compound & symmetry & case & method & remark & result \\
\hline
In3GaSe4 & P3m1 & Al substituting for Ga, 1 in 4 & HSE06@PBE & - & calculated maximum bandgap in the neighbourhood of the Fermi energy 1.069 eV; calculated E_gap (HOMO-LUMO) 1.069 eV \\
SnGeSeTe(11-20) surface & R3m & 8.5 Å film & hybrid DFT (HSE06) & - & calculated min. direct gap 1.267 eV \\
In2Al3As5 & Cm & neutral As-on-Al antisite (site 3 of 3), 30-atom cell, from the pure elements & SevenNet-0 (machine-learned potential) & - & defect formation energy 1.56 eV \\
AlGaAs2 & Pmn2_1 & - & PET-OMat-S (machine-learned potential) & - & ΔHf -0.40 eV per atom \\
Cd2Hg2Lu3Eu & P-4m2 & - & MACE-MPA-0 (machine-learned potential) & - & compression modulus 55 GPa \\
α-quartz GeO2 & P3221 & Al substituting for Ge, 11.1% Al & DFT (PBEsol) & - & net spin magnetization integrated over the cell 1 μB; maximum local spin moment 0.196 μB \\
NiPdCo2(110) surface & Pmmm & 8.3 Å film & DFT (PBEsol) & - & nearest-neighbor distance averaged over all atoms 2.409 Å; film thickness t from the outermost nuclear positions 6.408 Å; closest atom–atom distance 2.307 Å \\
AlGaHgO4(11-20) surface & R3m & 6.3 Å film & DFT-LDA & doubtful: it includes the strain energy of another functional's geometry & specific surface energy 1.14 J/m2 \\